At the r2SCAN meta-GGA level, the point defect Sn_As in RbK2Cu3As2 in No. 166 (1 in 8) shows a net spin moment of the cell of 0.998 μB and a largest spin moment on one atom of 0.156 μB.
At the mBEEF level, Se substituting for Bi in K4Na2AsBi in P-6m2 (1 in 4) (remark: doubtful: the moment doesn't fit the electron count, so bands are partly filled on this k-mesh) shows a net spin moment of the cell of 0.500 μB and a largest spin moment on one atom of 0.012 μB.
According to r2SCAN meta-GGA, the point defect Cl_O (site 2 of 2) in ReO2F3 in No. 14 (1 in 16) has a net spin moment of the cell of 1 μB.
At the r2SCAN meta-GGA level, the point defect Pb_As in Cs2RbAsF6 in No. 225 (1 in 4) shows a net spin moment of the cell of 1 μB and a largest spin moment on one atom of 0.235 μB.
At the r2SCAN+D3(BJ)-ATM level, Ge substituting for P (next to 4 Al) in In3Al3P2As4 in P3m1 (1 in 6) (remark: doubtful: the moment doesn't fit the electron count, so bands are partly filled on this k-mesh) shows a net spin moment of the cell of 0.556 μB and a largest spin moment on one atom of 0.091 μB.
According to HSE06+D3(BJ), the point defect Bi_S (site 2 of 2) in Ga3Se2S in No. 156 (1 in 6) (remark: doubtful) has a net spin moment of the cell of 1 μB.
According to HSE06 hybrid DFT, the point defect Ir_Fe in L12 Fe3Pt in No. 221 (1 in 24) has a net spin moment of the cell of 75.2 μB and a largest spin moment on one atom of 3.341 μB.
According to DFT-LDA, the point defect As_Sn in Ca6Sn2NF in No. 139 (1 in 6) (remark: doubtful) has a net spin moment of the cell of 0.001 μB and a largest spin moment on one atom of 0.000 μB.
According to r2SCAN meta-GGA, the point defect S_O (site 1 of 3) in Rb2NaMnO4 in No. 11 (1 in 16) has a net spin moment of the cell of 8 μB and a largest spin moment on one atom of 1.549 μB.
According to r2SCAN meta-GGA, the point defect Ag_W in triclinic CuWO4 (1 in 4) (remark: not the ground state; doubtful: two programs disagree under PBEsol) has a net spin moment of the cell of 3.008 μB.
According to GGA-PBEsol, the point defect Gd_Ba in CsLi2BaBr5 in No. 123 (1 in 4) (remark: doubtful) has a net spin moment of the cell of 6.951 μB and a largest spin moment on one atom of 6.677 μB.
At the mBEEF level, the point defect Ga_Ge in Ti2GeO6 in No. 15 (1 in 4) shows a net spin moment of the cell of 1 μB and a largest spin moment on one atom of 0.182 μB.
At the SOGGA level, Se substituting for N (site 3 of 3) in Y2C3N6 in C2/m (1 in 18) shows a net spin moment of the cell of 1 μB and a largest spin moment on one atom of 0.171 μB.
At the GGA-PBEsol level, the point defect K_La in Ba2LaTaO6 in No. 148 (1 in 4) shows a net spin moment of the cell of 2 μB and a largest spin moment on one atom of 0.133 μB.
According to r2SCAN meta-GGA, the point defect Si_P in Ba2AuP in No. 160 (1 in 7) has a net spin moment of the cell of 1 μB and a largest spin moment on one atom of 0.142 μB.
At the MS1 level, the neutral point defect As_i in Sr2As in No. 139 (30-atom cell) (remark: doubtful) shows a net spin moment of the cell of 0.074 μB and a largest spin moment on one atom of 0.003 μB.
At the r2SCAN meta-GGA level, the neutral point defect V_Al in InGaAlP3 in No. 9 (36-atom cell) shows a net spin moment of the cell of 1 μB and a largest spin moment on one atom of 0.315 μB.
According to r2SCAN+D4, the point defect Cu_Cd in Ag2CdSiSSe3 in No. 8 (1 in 4) (remark: doubtful: the moment doesn't fit the electron count, so bands are partly filled on this k-mesh) has a net spin moment of the cell of 0.659 μB and a largest spin moment on one atom of 0.199 μB.
At the r2SCAN+D3(BJ) level, the point defect Ti_Si in CuSiO3 in No. 51 (25% Ti) (remark: not the ground state) shows a net spin moment of the cell of 4 μB and a largest spin moment on one atom of 0.712 μB.
At the r2SCAN meta-GGA level, Hg substituting for Ga (site 2 of 2) in Ga6N3P2As in C222 (8.33% Hg) shows a net spin moment of the cell of 0.951 μB and a largest spin moment on one atom of 0.163 μB.
At the TM level, the point defect W_In in zinc-blende InN (1 in 27) (remark: doubtful) shows a net spin moment of the cell of 0.056 μB and a largest spin moment on one atom of 0.021 μB.
At the GGA-PBEsol level, the point defect W_Mo in Mo2Ru3Ni in No. 187 (25% W) (remark: doubtful) shows a net spin moment of the cell of 0.000 μB, a largest spin moment on one atom of 0.000 μB and a spin polarisation near the Fermi level of -5.13 %.
At the r2SCAN+rVV10 level, the neutral point defect H_i in NaMgCuF6 in No. 149 (27-atom cell) shows a net spin moment of the cell of 5 μB and a largest spin moment on one atom of 1.228 μB.
According to r2SCAN meta-GGA, the neutral point defect V_S (6-fold site) in CsFe2S3 in No. 12 (24-atom cell) has a net spin moment of the cell of 0.000 μB and a largest spin moment on one atom of 2.858 μB.
At the r2SCAN meta-GGA level, the point defect Ga_Ni in MnPdNiAu in No. 119 (1 in 8) (remark: doubtful: a reported test of magnetic order or of stability may not show what is said of it) shows a net spin moment of the cell of 0.831 μB.
At the GGA-PBEsol level, the point defect Ti_In in InSbF6 in No. 12 (1 in 4) (remark: doubtful: it relaxed to a cell whose proportions differ from the given one's by over 8%) shows a net spin moment of the cell of 1 μB and a largest spin moment on one atom of 0.539 μB.
At the r2SCAN+rVV10 level, Ca substituting for Na in Cs2NaCoF6 in R-3m (1 in 4) (remark: doubtful: the cell isn't fully relaxed) shows a net spin moment of the cell of 15 μB and a largest spin moment on one atom of 3.185 μB.
According to HSE06 hybrid DFT, As substituting for Ge in CaMgGe in P4/nmm (1 in 8) (remark: doubtful: a missing or small moment may come from starting with too little spin, or none) has a net spin moment of the cell of 0.000 μB and a largest spin moment on one atom of 0.000 μB.
At the r2SCAN+rVV10 level, the point defect Te_Br (2-fold site) in Rb2NaScBr6 in No. 87 (1 in 30) shows a net spin moment of the cell of 1 μB and a largest spin moment on one atom of 0.522 μB.
At the r2SCAN+rVV10 level, the point defect Ti_Bi in Bi2MoO6 in No. 136 (1 in 8) (remark: doubtful: the moment doesn't fit the electron count, so bands are partly filled on this k-mesh) shows a net spin moment of the cell of 0.891 μB and a largest spin moment on one atom of 0.255 μB.
According to DFT-LDA, the neutral point defect V_Al (site 1 of 2) in Al3B2As5 in No. 119 (50-atom cell) (remark: doubtful) has a net spin moment of the cell of 0.000 μB and a largest spin moment on one atom of 0.000 μB.
According to B3PW91, Hg substituting for In in InGaP2 in R-3m (1 in 8) (remark: doubtful) has a net spin moment of the cell of 0.000 μB and a largest spin moment on one atom of 0.000 μB.